Task: estimate the HSE06-D3(BJ) on r²SCAN+rVV10 geometries result for a bilayer of ZrSSe (S-Zr-Se from the bottom) on GaSe in AbbA AcB stacking (sites lettered from the bottom, anions in capitals, strained to a common lattice) (remark: not checked against measurements; sensitive to the layer spacing, which this method didn't relax).
Answer: energy relative to AbbA BaC stacking 96.42 meV per unit cell